First-principles data

compound; method; new H–F bond length in the second product [Å]; Mayer bond order of the new H-F bond in the second product
the gas-phase protolysis Rh(NH2)3F3 + NH3 → Rh(NH2)4F2 + HF; ωB97X-D3(BJ); 0.93; 0.97